{"compound": "rutile SnO₂", "system": "Cd_Sn, charge +1, spin 3/2, about C1 symmetry, nucleus: Sn with 6 O at 1.99 to 2.11 Å, 2.11 Å from the atom with the most spin", "method": "HSE", "remark": "the isotropic part lacks core polarization", "isotropic ¹¹⁹Sn hyperfine coupling a [MHz]": 51.5, "axial ¹¹⁹Sn hyperfine coupling b (A∥ = a + 2b) [MHz]": 1.68}